Calculated properties

PBEsol gives Ga2GeTe(1 1 0) surface [I-42d] (t_film = 12.6 Å) an electron affinity (EA) of 4.07 eV.

rev-vdW-DF2 gives MgHN(1 1 0) surface [Ama2] (t_film = 7.0 Å) an electron affinity (EA) of 2.73 eV.

HSE12 gives SrBe2N2(1 0 0) surface [I4/mcm] (t_film = 8.4 Å) an electron affinity (EA) of 2.31 eV.

r2SCAN predicts that RbZnP(11-20) surface [P63/mmc] (t_film = 6.1 Å) has an electron affinity (EA) of 2.35 eV.

vdW-DF2 predicts that the (101) surface of RbSrSb [P4/nmm] (9.3 Å film) has an electron affinity (EA) of 1.41 eV.

PBEsol gives a sheet of HgTeSe2 an electron affinity (EA) of 3.83 eV.

As measured, LiI (Fm-3m) has an electron affinity of 1.4 eV. MS-PBEl gives NaCl-type LiI(1 1 0) surface (t_film = 6.3 Å) an electron affinity (EA) of 1.80 eV.

HSE06 predicts that a slab cut parallel to the (101) plane of PtTe (around 14 Å in thickness) (remark: doubtful) has an electron affinity (EA) of 4.57 eV.

HISS+SOC gives Cd3STe2(1 0 0) surface [Imm2] (t_film = 11.1 Å) an electron affinity (EA) of 3.74 eV.

PBEsol gives a sheet of SnBiSbTe4 an electron affinity (EA) of 4.34 eV.

optB88-vdW predicts that CsCaSbBr6(11-20) surface [P312] (t_film = 11.0 Å) has an electron affinity (EA) of 4.15 eV.

HSE06 gives TlMnVCl6(11-20) surface [P312] (t_film = 12.6 Å) an electron affinity (EA) of 4.99 eV.

r2SCAN predicts that the (010) surface of BaTeI [Immm] (13.0 Å film) has an electron affinity (EA) of 3.34 eV.

TASK predicts that the (010) surface of IrSiTe [P21/c] (6.3 Å film) has an electron affinity (EA) of 4.44 eV.

r²SCAN+rVV10 gives an atomically thin sheet of GeBi2S4 [R-3m] (layer count 2) an electron affinity (EA) of 5.12 eV.

r²SCAN+SOC gives Y2Sc2AlN5(1 0 0) surface [C2/m] (t_film = 18.8 Å) an electron affinity (EA) of 2.68 eV.